Computed values

We ran rev-vdW-DF2 on monoclinic Cl$_{3}$Ta [C2/m] and found that its Ta spin magnetic moment m$_{s}$ is 0.00 Bohr magnetons.

When TaV$_{2}$ Laves phase [Fd-3m] is calculated with r²SCAN+rVV10, the Ta spin magnetic moment m$_{s}$ is 0.00 Bohr magnetons and the V spin magnetic moment m$_{s}$ is 0.00 Bohr magnetons.